Simulation summary

Calculations on Ti3Ag [P4/nmm] with PET-OMAD-S (machine-learned potential) yield an E_f of 0.00 eV/atom.

With PET-OMAD-S (machine-learned potential), we obtain for CaPdAgZn [R3m] an E_f of -0.40 eV/atom.

Calculations on ScPt₃Al₂ [P6₃/mmc] with DFT-LDA (remark: doubtful: it includes the strain energy of another functional's geometry) yield an E_f of -1.19 eV/atom.

Calculations on Ba₅Mg [P4/mmm] with PET-MAD-S 1.6 (machine-learned potential) yield an E_f of 0.00 eV/atom.

With HSE06 hybrid DFT, we obtain for ScPtSn [P6̄2m] (remark: doubtful: it includes the strain energy of another functional's geometry) an E_f of -1.18 eV/atom.

Calculations on CdGeO₃ [R3̄c] with DFT (PBEsol) yield an E_f of -1.46 eV/atom.

Calculations on Ag4Sn [I4/m] with DFT (PBEsol) yield an E_f of -0.03 eV/atom.

Calculations on LaIrIn₄ [Pmma] with DFT (PBEsol) yield an E_f of -0.44 eV/atom.

With HSE06 hybrid DFT, we obtain for LaZrNbN₃ [P2₁/m] (remark: doubtful: it includes the strain energy of another functional's geometry) an E_f of -1.50 eV/atom.

Calculations on Sr₂MnPt₃Si₄ [P4̄m2] with optB86b-vdW yield an E_f of -0.78 eV/atom.

With AM05, we obtain for Ge₃Si₁₁ [Cm] (remark: doubtful: it includes the strain energy of another functional's geometry) an E_f of 0.01 eV/atom.

With r2SCAN meta-GGA, we obtain for NbCoP [P6̄2m] an E_f of -0.80 eV/atom.

With DFT (PBEsol), we obtain for BaRuPF [P4/nmm] an E_f of -2.05 eV/atom.

With r2SCAN meta-GGA, we obtain for Cs₂BaSn₂S₄ [C2/m] an E_f of -1.28 eV/atom.

With DFT-LDA, we obtain for HfSn₄S₉Se [Cm] (remark: doubtful: it includes the strain energy of another functional's geometry) an E_f of -0.75 eV/atom.

With HSE06 hybrid DFT, we obtain for Cd₃Zn₄SSe₆ [Cm] an E_f of -0.82 eV/atom.